Calculated properties

Within r2SCAN+rVV10, cubic CoAlSi in F-43m is found to have a volume of 13.4 Å³/atom. Within r2SCAN, cubic MnNi6Ge in Fm-3m is found to have a largest atomic moment of 3.55 μB, a magnetisation of 0.84 T and a size of the spin polarisation at Fermi level of 24 %. Within r2SCAN, rhombohedral CoCr3S6 in R-3 is found to have a density of 4.13 g/cm³, an energy above competing phases of 54 meV/atom and a cohesive energy of 4.16 eV/atom. Within r2SCAN, rhombohedral CaMoO3 in R-3c is found to have a largest atomic moment of 0.85 μB, a magnetisation of 0.00 T, a size of the spin polarisation at Fermi level of 0.0 % and a lead of parallel spins over the best other order of -159 meV per magnetic atom.